DFT results

compound	symmetry	system	theory	remark	calculated band gap [eV]
Ba2NiCu	R3m, no. 160	-	HSE06	-	0.00
RbAu2PSe4	I222, no. 23	under 1.5 GPa pressure	WC	doubtful: it relaxed to a cell whose proportions differ from the given one's by over 8%	0.13
Ti3Ta3Si4	Amm2	-	HSE06	-	0.00
Ca4SnP	P4/mmm, no. 123	-	HSE12+SOC	-	0.00
Hf2TiZr6Ag3	Cmmm, no. 65	ε_biax = -1.5% in the (001) plane	AM05	-	0.00
Sn2HfSiO6	R3, no. 146	-	DD-r²SCANH	-	3.57
Cd3Mg3S5Te	P3m1	-	r²SCAN+D4	-	0.65
InGeGaTe3	I4mm, no. 107	ε_biax = -1% in the (100) plane	HSE06	-	0.00
Si2Ge3C	Imm2	+1.5% shear strain between [010] and [100]	SCAN+rVV10	-	0.00
CdHg3SeTe3	R3m, no. 160	-	HISS	-	0.56
Ga2CS	I-42d, no. 122	-	PBEsol	-	1.61
Cu5In	C2/m, no. 12	ε_biax = +3% in the (001) plane	LDA (VWN)	-	0.00